Calculations on HoMn12 (space group I-4m2) with r2SCAN yield an elastic tensor component C11 of 176 GPa, an elastic tensor component C12 of -1.5 GPa, an elastic tensor component C13 of 30.9 GPa, an elastic tensor component C33 of 134 GPa, an elastic tensor component C44 of 66.6 GPa and an elastic tensor component C66 of 42.9 GPa.
Calculations on C20H11ClN2O2 (space group P-1) with r2SCAN+rVV10 yield an electron DOS effective mass of 4.0 mₑ, a N_c at 300 K of 2e+20 cm⁻³, an energy offset of the second conduction band from the first of 0.00 eV, a valence-band hole effective mass of 4.6 mₑ, a m_dh* of 4.4 mₑ and a N_V (300 K) of 2.3e+20 cm⁻³.